First-principles data

(112̄0) ordered W₀.₂₅Mo₀.₇₅N surface (P6̄m2, No. 187), 4.3 Å film by GGA-PBE (remark: doubtful: it includes the strain energy of another functional's geometry) → specific surface energy 2.4 J/m^2
(100) ε-Au₃In surface, 4.7 Å film by GGA-PBEsol → specific surface energy 0.8 J/m^2